Calculations on Hg3 Se1 Te2 (Pm, no. 6) with LDA (remark: doubtful: it includes the strain energy of another functional's geometry) yield an energy of mixing from HgSe and HgTe in the R3m structure of 8.495 meV/atom.